| Formula | Space group | Theory | Remark | Hole effective mass (harmonic mean over directions) [m_0] |
|---|---|---|---|---|
| Al2B2CaO7 | R32 | r²SCAN | doubtful | 4.458 |
| ordered PbS0.25Se0.75 | R3m | TASK | - | 0.687 |